Relaxed structures from a DFT study of the reaction Ni(iPr-amd)2* → Ni(iPr-amd)* + iPr-amd* on Ni/Si-terminated NiSi(111) precovered with 0.6 iPr-amd per nm²

They can include metastable forms and reference structures, such as a clean host or a free molecule. Learned potentials proposed many of the starting structures, and made any amorphous part.

A slab (C8H17N2Ni56Si64), relaxed in rev-vdW-DF2 with the first 68 atoms held:
147
Lattice="12.7812 0 0 -2.3901 12.0786 0 0 0 27.5" pbc="T T F"
Si 12.391 1.375 6
Si 5.402 4.395 6
Si 11.195 7.415 6
Si 4.207 10.434 6
Ni 7.761 0.351 6.214
Ni 0.773 3.371 6.214
Ni 6.566 6.391 6.214
Ni -0.422 9.41 6.214
Si 2.795 2.331 6.349
Si 8.588 5.351 6.349
Si 1.6 8.37 6.349
Si 7.393 11.39 6.349
Si 8.068 2.721 6.425
Si 1.08 5.741 6.425
Si 6.873 8.76 6.425
Si -0.115 11.78 6.425
Ni 10.09 1.681 6.56
Ni 3.102 4.701 6.56
Ni 8.895 7.721 6.56
Ni 1.907 10.74 6.56
Si 5.46 0.657 6.774
Si 11.253 3.677 6.774
Si 4.265 6.697 6.774
Si 10.058 9.716 6.774
Ni 4.741 2.824 7.511
Ni 10.534 5.844 7.511
Ni 3.546 8.863 7.511
Ni 9.339 11.883 7.511
Ni 1.213 1.257 7.78
Ni 7.007 4.277 7.78
Ni 0.018 7.296 7.78
Ni 5.811 10.316 7.78
Si 7.483 0.404 8.517
Si 0.494 3.424 8.517
Si 6.288 6.443 8.517
Si -0.701 9.463 8.517
Ni 8.646 2.4 8.731
Ni 1.658 5.42 8.731
Ni 7.451 8.439 8.731
Ni 0.463 11.459 8.731
Si 10.668 1.36 8.866
Si 3.16 1.75 8.942
Si 3.68 4.379 8.866
Si 8.953 4.77 8.942
Si 9.473 7.399 8.866
Si 1.965 7.789 8.942
Si 2.485 10.419 8.866
Si 7.758 10.809 8.942
Ni 5.182 0.71 9.077
Ni 10.975 3.73 9.077
Ni 3.987 6.749 9.077
Ni 9.78 9.769 9.077
Si 6.345 2.706 9.291
Si -0.643 5.725 9.291
Si 5.15 8.745 9.291
Si -1.838 11.765 9.291
Ni -0.167 1.853 10.028
Ni 5.627 4.873 10.028
Ni -1.362 7.892 10.028
Ni 4.432 10.912 10.028
Ni 9.087 0.286 10.296
Ni 2.099 3.305 10.296
Ni 7.892 6.325 10.296
Ni 0.903 9.345 10.296
Si 8.368 2.453 11.033
Si 1.38 5.472 11.033
Si 7.173 8.492 11.033
Si 0.185 11.512 11.033
Ni 3.724 1.428 11.222
Ni 2.524 7.471 11.217
Ni 8.331 10.475 11.21
Ni 9.521 4.463 11.263
Si 5.752 0.379 11.402
Si 11.525 3.37 11.415
Si 4.548 6.413 11.407
Si 9.816 6.847 11.425
Si 10.347 9.432 11.405
Si 11.02 0.757 11.498
Si 4.026 3.794 11.489
Ni -0.946 5.748 11.535
Si 2.838 9.843 11.476
Ni 6.05 2.745 11.575
Ni 4.86 8.791 11.583
Ni -2.132 11.79 11.55
Si 1.438 1.722 11.799
Si 7.222 4.747 11.793
Si 6.042 10.787 11.794
Si 0.229 7.766 11.851
Ni 7.695 0.887 12.538
Ni 0.699 3.911 12.523
Ni 6.488 6.935 12.535
Ni -0.579 9.962 12.704
Ni 2.958 5.367 12.846
Ni 1.771 11.435 12.832
Ni 9.928 2.305 12.854
Ni 8.772 8.373 12.88
Si 3.417 1.414 13.624
Ni 10.277 6.402 13.588
Si 2.288 7.436 13.585
Si 8.055 10.452 13.58
Ni 11.526 0.485 13.741
Ni 4.521 3.507 13.72
Si 9.157 4.321 13.651
Ni 3.361 9.555 13.717
Si 6.442 2.346 13.944
Si -0.565 5.341 13.852
Si -1.631 11.599 13.867
Ni 1.072 1.736 14.008
Si 11.87 2.851 14.012
Ni 6.832 4.625 13.991
Si 4.911 5.885 14.037
Si 5.286 8.395 13.962
Ni 5.681 10.673 13.989
Si 3.743 11.923 14.022
Ni -0.114 7.668 14.117
Si 1.175 9.616 14.134
Si 8.091 6.529 14.205
Si 10.636 8.72 14.156
Si 9.289 0.509 14.279
Si 2.314 3.614 14.259
H 8.789 9.862 15.713
H 1.424 6.525 15.934
N 10.531 8.85 15.985
N -0.256 7.674 16.09
C 9.367 9.547 16.6
C -1.279 8.219 16.716
H 10.42 11.451 16.718
C 0.838 6.93 16.776
H 8.255 7.69 16.866
H 2.143 8.665 16.895
H -0.37 5.129 16.981
C 9.719 10.853 17.318
C 8.401 8.652 17.384
H 7.423 9.154 17.434
H 8.801 11.448 17.444
C 1.81 7.836 17.538
C 0.382 5.691 17.557
H 1.249 5.029 17.703
H 2.7 7.252 17.818
C -1.449 8.104 18.209
H 10.154 10.707 18.317
H 10.705 7.23 18.438
H 8.724 8.45 18.413
H -0.035 5.917 18.547
H 1.391 8.265 18.459
H 10.847 8.986 18.63
H -0.49 7.973 18.709
